Simulation summary

We ran hybrid DFT (HSE06) on Gd₃ScS in Pm3̄m and found that its theoretical band gap E_g is 0.00 eV.
When LiNi2Si in Fm-3m is calculated with PET-OMat-S (machine-learned potential), the ΔH_f is -0.51 eV per atom.